DFT results

| Crystal | Space group | Case | Theory | Result |
|---|---|---|---|---|
| zinc molybdenum oxide (ZnMoO4) | P2/c | at T = 300 K | r2SCAN meta-GGA | lattice thermal conductivity along the a axis 3.6 W m-1 K-1; κph ∥ b 1.9 W m-1 K-1; phonon thermal conductivity parallel to c 5.3 W m-1 K-1 |
| barium lanthanum silver oxide (BaLaAgO3) | P2_1/m | at T = 300 K | r2SCAN meta-GGA | lattice thermal conductivity along the a axis 1.9 W m-1 K-1; κph ∥ b 2.4 W m-1 K-1; phonon thermal conductivity parallel to c 2.2 W m-1 K-1 |
| gold fluoride (AuF) | P2_1/m | at T = 300 K | r²SCAN+rVV10 | κL 11 W m-1 K-1; κ_lat without phonon-isotope scattering 11 W m-1 K-1; lattice thermal conductivity including grain-boundary scattering (100 nm grains) 7.9 W m-1 K-1; phonon thermal diffusivity Dph 4.1 mm²/s; isochoric heat capacity per unit volume 2.56 MJ/(m³ K); mode-heat-capacity-weighted average anharmonic linewidth as a percentage of frequency 2.0 |
| Sr2(CN2)Cl2 | C2/m | at T = 300 K | r2SCAN meta-GGA | κL 4.2 W m-1 K-1; κ_lat without phonon-isotope scattering 4.3 W m-1 K-1; lattice thermal conductivity including grain-boundary scattering (100 nm grains) 3.0 W m-1 K-1; phonon thermal diffusivity Dph 2.7 mm²/s; isochoric heat capacity per unit volume 1.58 MJ/(m³ K); mode-heat-capacity-weighted average anharmonic linewidth as a percentage of frequency 1.9 |
| calcium palladium oxide (Ca2Pd3O8) | C2/m | at T = 600 K | r2SCAN meta-GGA | lattice thermal conductivity along the a axis 5.5 W m-1 K-1; κph ∥ b 10 W m-1 K-1; phonon thermal conductivity parallel to c 9.8 W m-1 K-1 |
| AlH3 | Cmcm | at 300 K | r2SCAN meta-GGA | κL 43 W m-1 K-1; κ_lat without phonon-isotope scattering 43 W m-1 K-1; lattice thermal conductivity including grain-boundary scattering (100 nm grains) 22 W m-1 K-1; phonon thermal diffusivity Dph 26 mm²/s; isochoric heat capacity per unit volume 1.66 MJ/(m³ K); mode-heat-capacity-weighted average anharmonic linewidth as a percentage of frequency 0.99 |
| PtP2S6 | R3 | at T = 600 K | r²SCAN+rVV10 | lattice thermal conductivity along the a axis 7.1 W m-1 K-1; κph ∥ b 7.1 W m-1 K-1; phonon thermal conductivity parallel to c 1.1 W m-1 K-1 |
| CuAlS2 | P-4m2 | at 300 K | r2SCAN meta-GGA | κL 11 W m-1 K-1; κ_lat without phonon-isotope scattering 11 W m-1 K-1; lattice thermal conductivity including grain-boundary scattering (100 nm grains) 4.9 W m-1 K-1; phonon thermal diffusivity Dph 5.6 mm²/s; isochoric heat capacity per unit volume 1.96 MJ/(m³ K); mode-heat-capacity-weighted average anharmonic linewidth as a percentage of frequency 2.7 |
| BaNbVO6 | P3 | at 300 K | r2SCAN meta-GGA | κL 2.7 W m-1 K-1; κ_lat without phonon-isotope scattering 2.7 W m-1 K-1; lattice thermal conductivity including grain-boundary scattering (100 nm grains) 2.3 W m-1 K-1; phonon thermal diffusivity Dph 1.3 mm²/s; isochoric heat capacity per unit volume 2.11 MJ/(m³ K); mode-heat-capacity-weighted average anharmonic linewidth as a percentage of frequency 4.2 |
| ordered MoSe0.5S1.5 | P3m1 | at T = 300 K | r²SCAN+rVV10 | κL 55 W m-1 K-1; κ_lat without phonon-isotope scattering 64 W m-1 K-1; lattice thermal conductivity including grain-boundary scattering (100 nm grains) 22 W m-1 K-1; phonon thermal diffusivity Dph 29 mm²/s; isochoric heat capacity per unit volume 1.90 MJ/(m³ K); mode-heat-capacity-weighted average anharmonic linewidth as a percentage of frequency 0.22 |
| sodium lithium niobium oxide (NaLiNb2O4) | P-3m1 | at T = 300 K | r2SCAN meta-GGA | κL 20 W m-1 K-1; κ_lat without phonon-isotope scattering 20 W m-1 K-1; lattice thermal conductivity including grain-boundary scattering (100 nm grains) 14 W m-1 K-1; phonon thermal diffusivity Dph 6.4 mm²/s; isochoric heat capacity per unit volume 3.08 MJ/(m³ K); mode-heat-capacity-weighted average anharmonic linewidth as a percentage of frequency 1.4 |
| Sr3BiAs | Pmmn | at 300 K | r²SCAN+rVV10 | lattice thermal conductivity along the a axis 0.71 W m-1 K-1; κph ∥ b 0.66 W m-1 K-1; phonon thermal conductivity parallel to c 0.50 W m-1 K-1 |